Computed values

pentatitanium trisilicide(0 0 1) (I4/mcm), outermost layer Si, subsurface 2 Ti; r2SCAN; E_vac − E_F: 5.0 eV [experiment: Ti5Si3 (P63/mcm): work function 3.71 eV]
D022 tantalum trialuminide(1 0 1), outermost layer Al, subsurface Ta; r2SCAN; E_vac − E_F: 4.5 eV [experiment: TaAl3 (phase not stated): work function 3 eV (1500 K, approximate)]
AgPtMg4La2(0 1 0) (Amm2), outermost layer AgPtMg4La2, subsurface AgPtMg4La2; r2SCAN; E_vac − E_F: 3.2 eV
CuHfGe2(1 1 2) (P4/nmm), outermost layer Ge, subsurface Hf2Cu2Ge2; r2SCAN; E_vac − E_F: 4.6 eV
Sc4C(10-12) (P-3m1), outermost layer Sc, subsurface C and Sc; r2SCAN; E_vac − E_F: 3.4 eV
AlRhY4(1 1 0) (F-43m), outermost layer Al, subsurface 4 Y; r2SCAN; E_vac − E_F: 3.4 eV
Cu4KAs2(10-11) (R-3m), outermost layer a half layer of As, subsurface Cu; r2SCAN; E_vac − E_F: 3.5 eV
IrCrSc2O8(0 1 0) (Cmmm), outermost layer 2 O, subsurface Sc2CrIrO4; r2SCAN; E_vac − E_F: 6.5 eV
RuNiSc(0 0 1) (Imma), outermost layer a half layer of Ni, subsurface Sc; r2SCAN; E_vac − E_F: 3.8 eV
Zr8N7(2 0 -1) (C2/m), outermost layer Zr4N3, subsurface Zr4N4; r2SCAN; E_vac − E_F: 2.7 eV
Sr21In8Pb7 (Fm-3m), (100) surface, ending in Sr5Pb5 over 4 Sr; r2SCAN; E_vac − E_F: 3.0 eV
IrFe5(0 0 1) (Cmmm), outermost layer 3 Fe, subsurface Fe2Ir; r2SCAN; E_vac − E_F: 4.8 eV
Sm2Mn12P7 (P-6), (11-20) surface, ending in P over Mn; r2SCAN; E_vac − E_F: 3.4 eV
RhNbBaAs2(1 0 3) (I-4m2), outermost layer Nb, subsurface As; r2SCAN; E_vac − E_F: 3.3 eV
Co7Nb2(0 1 0) (Fmmm), outermost layer Nb2Co, subsurface 2 Co; r2SCAN; E_vac − E_F: 4.3 eV
double perovskite OsCoSr2O6(0 0 1) (I4/m), outermost layer CoOsO4, subsurface Sr2O2; r2SCAN; E_vac − E_F: 4.9 eV
ZnEuGe(0001) (P6_3/mmc), outermost layer Eu, subsurface ZnGe; r2SCAN; E_vac − E_F: 2.8 eV
SrCu2Si (R-3m), (10-11) surface, ending in half a plane of Sr over Cu; r2SCAN; E_vac − E_F: 2.8 eV
AgPd2Ba6(0001) (P-31m), outermost layer 3 Ba, subsurface 2 Pd; r2SCAN; E_vac − E_F: 2.4 eV
alpha-yttrium trialuminide(10-10), outermost layer Y, subsurface Al; r2SCAN; E_vac − E_F: 3.3 eV
MgCrPd6 (P4/mmm), (001) surface, ending in 2 Pd over CrPd; r2SCAN; E_vac − E_F: 4.9 eV
Rh3LaSi2(1 0 1) (Imma), outermost layer Rh, subsurface 2 Si; r2SCAN; E_vac − E_F: 4.2 eV
Mn5B6(0 0 1) (Cmmm), outermost layer Mn3B2, subsurface Mn2B4; r2SCAN; E_vac − E_F: 4.2 eV
Hf3IrCu2Al3 (P-62m), (0001) surface, ending in Hf3Ir over Cu2Al3; r2SCAN; E_vac − E_F: 4.5 eV
C15 Os2Np(1 0 0), outermost layer 2 Os, subsurface Np; r2SCAN; E_vac − E_F: 4.5 eV
AlLa3O(1 0 0) (Pm-3m), outermost layer La2O, subsurface LaAl; r2SCAN+rVV10; E_vac − E_F: 2.7 eV
PrRe4Si2 (Cmmm), (010) surface, ending in Pr over Si; r2SCAN; E_vac − E_F: 2.8 eV
PdMgLaGe2(1 0 1) (I-4m2), outermost layer a half layer of La, subsurface Mg; r2SCAN; E_vac − E_F: 2.5 eV
In4PdCe(1 1 2) (Cmcm), outermost layer In, subsurface Pd and CeIn2; r2SCAN; E_vac − E_F: 4.0 eV
W7Ti(1 0 0) (P4/mmm), outermost layer 4 W, subsurface TiW3; r2SCAN; E_vac − E_F: 4.8 eV
Sc6Sn2O (Fm-3m), (100) surface, ending in Sc4O over Sc2Sn2; r2SCAN; E_vac − E_F: 3.7 eV
YPd2Ge (Pnma), (010) surface, ending in Pd over Pd; r2SCAN; E_vac − E_F: 4.1 eV